Simulation summary

PBEsol on HSE06 geometries predicts that the Ba-vacancy pair (Ba_Hf–Vac_O) in monoclinic hafnium oxide (P2_1/c) (charge -3, spin 1/2, on the O site with 3 Hf at a mean 2.08 Å, about C1 symmetry, nucleus: Ba with 7 O at 2.39 to 3.08 Å, part of the defect, 3.39 Å from the atom with the most spin) (remark: the isotropic part lacks core polarization) has an isotropic ¹³⁷Ba hyperfine coupling a of 25.3 MHz and an anisotropic ¹³⁷Ba hyperfine parameter b (A∥ = a + 2b) of 9.06 MHz.